Simulation summary

Ac2BiPo [R-3m]
functional: linear response in PBEsol
λ: 0.29

BaMgSnSe4 [I-4]
functional: r2SCAN+rVV10
net spin moment: 0.00 Bohr magnetons per atom